DFT results

Cs$_{3}$Tl$_{3}$Bi$_{2}$ in Cmcm by PBE => density 5.70 g/cm³, energy above competing phases -26 meV/atom, cohesive energy 1.94 eV/atom
Zr$_{5}$GaSn$_{3}$ in P6$_{3}$/mcm by r2SCAN => density 7.59 g/cm³, energy above competing phases -62 meV/atom, cohesive energy 5.29 eV/atom, states at Fermi level 0.62 per eV per atom
BaCdV$_{2}$O$_{6}$ in Fm-3m by r2SCAN => density 6.46 g/cm³, energy above competing phases 174 meV/atom, cohesive energy 5.39 eV/atom, states at Fermi level 0.32 per eV per atom
cesium bismuthide in Fm-3m by PBE => density 4.70 g/cm³, energy above competing phases 27 meV/atom, cohesive energy 1.49 eV/atom; vs lab value: density 4.92 g/cm³ (β)
MgTa$_{2}$S$_{4}$ in C2/m by r2SCAN => density 6.75 g/cm³, energy above competing phases 70 meV/atom, cohesive energy 5.52 eV/atom, states at Fermi level 0.28 per eV per atom
CsZnSbTe in P4/nmm by PBE => density 4.90 g/cm³, energy above competing phases 205 meV/atom, cohesive energy 2.12 eV/atom, states at Fermi level 0.33 per eV per atom
alpha-ZrNI in Pmmn by r2SCAN => density 5.09 g/cm³, energy above competing phases -140 meV/atom, cohesive energy 5.56 eV/atom; vs lab value: density 5.31 g/cm³ (FeOCl type, X-ray density, X-ray powder diffraction)
(PCl$_{4}$)(ICl$_{2}$) in P-42$_{1}$m by r2SCAN+rVV10 => density 2.56 g/cm³, energy above competing phases -19 meV/atom, cohesive energy 2.32 eV/atom; vs lab value: density 2.53 g/cm³ (tetragonal, single crystal, X-ray density from lattice constants, X-ray diffraction)
YPtSn in P-62m by r2SCAN => density 10.30 g/cm³, energy above competing phases -154 meV/atom, cohesive energy 5.54 eV/atom, states at Fermi level 0.30 per eV per atom
OsInGa$_{2}$ in P4$_{2}$/mnm by PBE => density 9.36 g/cm³, energy above competing phases 69 meV/atom, cohesive energy 4.09 eV/atom, states at Fermi level 0.02 per eV per atom
CsNbN2 in Fd-3m by r2SCAN => density 4.79 g/cm³, energy above competing phases 9 meV/atom, cohesive energy 5.17 eV/atom
hexagonal GST by r2SCAN+D4 => density 6.31 g/cm³; vs lab value: density 6.35 g/cm³ (trigonal, single crystal, X-ray density)
NaMnCl4 in P21/c by r2SCAN+U+rVV10 => density 2.63 g/cm³, energy above competing phases 19 meV/atom
1T-tin disulfide by r2SCAN => density 4.15 g/cm³, energy above competing phases -80 meV/atom, cohesive energy 3.52 eV/atom; vs lab value: density 4.5 g/cm³ (288 to 298 K), cohesive energy 3.49 eV per atom (heats of formation)
La$_{2}$IrO$_{6}$ in P2$_{1}$/c by r2SCAN => density 7.70 g/cm³, energy above competing phases 92 meV/atom, cohesive energy 5.94 eV/atom, states at Fermi level 0.33 per eV per atom
aluminum tetraoxycarbide in Cc by r2SCAN => density 2.87 g/cm³, energy above competing phases 20 meV/atom, cohesive energy 6.19 eV/atom